First-principles data

Calculations on rhombohedral MgIn4Sb4S (R3m, No. 160) with HSE06 hybrid DFT yield a calculated electronic band gap of 0.43 eV. With HSE06 hybrid DFT, we obtain for orthorhombic RbNaBi2Ti4O12 (Amm2, No. 38) a calculated electronic band gap of 4.10 eV. With B1WC, we obtain for cubic NaSrHfNbO6 (F-43m, No. 216) a calculated electronic band gap of 3.89 eV. Calculations on hexagonal Y2HfScZn12 (P-6m2, No. 187) with OFR2 yield a calculated electronic band gap of 0.00 eV. With HSE06 hybrid DFT, we obtain for tetragonal Ta4Ru2NiAl9 (P4mm, No. 99) (biaxially strained by -4.5% in the (001) plane) a calculated electronic band gap of 0.00 eV. With HSE06 hybrid DFT, we obtain for orthorhombic CoAl2SO8 (Cmmm, No. 65) a calculated electronic band gap of 1.74 eV. Calculations on an atomically thin sheet of Sn4Se3Te5 with DFT-LDA yield a calculated electronic band gap of 0.00 eV. Calculations on monoclinic Nb3W2 (C2/m, No. 12) (keeping the V3W2 lattice) with HSE06 hybrid DFT yield a calculated electronic band gap of 0.00 eV. With HSE03, we obtain for Ge2H6O2Se (Cmcm) a calculated electronic band gap of 3.59 eV. With GGA-PBEsol, we obtain for tetragonal CdAc2O4 (I4/mmm, No. 139) a calculated electronic band gap of 0.66 eV. With PBEsol+DMFT, we obtain for trigonal Ta3Nb2CrC6 (P3m1, No. 156) a calculated electronic band gap of 0.00 eV. With HSE03, we obtain for O'3-NaNiO2 (C2/m) (+1.5% biaxial strain in the (001) plane) a calculated electronic band gap of 1.56 eV. With HSE06 hybrid DFT, we obtain for orthorhombic Ru2TaVO8 (Imm2, No. 44) a calculated electronic band gap of 0.00 eV. Calculations on SnZn2SeTe2 (P3m1) with GGA-PBEsol yield a calculated electronic band gap of 0.16 eV. With r2SCAN meta-GGA, we obtain for orthorhombic GaAlSb2 (Pmm2, No. 25) a calculated electronic band gap of 0.92 eV. Calculations on tetragonal Sr2TeSe2 (I4/mmm, No. 139) (pressure: 4 GPa) with vdW-DF-cx yield a calculated electronic band gap of 0.69 eV. With r2SCAN meta-GGA, we obtain for monoclinic Hf4N3 (C2/m, No. 12) (biaxially strained by -3% in the (001) plane) a calculated electronic band gap of 0.00 eV. Calculations on Ni2BiSbAs2 (P21) (on the lattice of Pt2BiSbAs2) with GGA-PBEsol yield a calculated electronic band gap of 0.00 eV. Calculations on hexagonal ZnPo (P6_3mc, No. 186) with DFT-LDA yield a calculated electronic band gap of 0.00 eV. With HSE06+D3, we obtain for SnPt2S4Se2 (P3m1) (-0.75% biaxial strain in the (0001) plane) a calculated electronic band gap of 1.36 eV. With HSE06 hybrid DFT, we obtain for monoclinic WOs3P6Sb2 (Cm, No. 8) a calculated electronic band gap of 0.00 eV. With DSH, we obtain for trigonal Ga5Al3Se7S (P3m1, No. 156) (pressure: 0.5 GPa) a calculated electronic band gap of 2.05 eV. Calculations on Ta5Mn4Ni (P4/mmm) with GGA-PBEsol yield a calculated electronic band gap of 0.00 eV. With HSE06 hybrid DFT, we obtain for rhombohedral MgBe4SSe4 (R3m, No. 160) a calculated electronic band gap of 2.96 eV.